Calculations on the recoil ejection of Ti from the surface of initially bare TiN(100), with N replaced by O at 11.2 per nm² (Ti atom 0.88 Å below the topmost atom, with 5 Ti-O bonds to the surface, 5.955 eV recoil along the outward surface normal, 0.71 nm² cell, 0 K, single trajectory) with r²SCAN molecular dynamics yield a normal component of the Ti kinetic energy after 117.3 fs of 0.65 eV, a normal component of the Ti kinetic energy after 153.79 fs of 0.38 eV and a normal component of the Ti kinetic energy after 198.7 fs of 0.25 eV.